RPBE predicts that vanadium disilicide (VSi₂) (P6₂22, hexagonal) (remark: not checked against measurements) has an unbound Schottky defect formation energy per f.u. of 5.76 eV, a formation energy of a well-separated antisite pair of 5.12 eV, a formation energy of an V Frenkel pair (isolated vacancy and interstitial) of 7.25 eV and a formation energy of an Si Frenkel pair (isolated vacancy and interstitial) of 6.26 eV.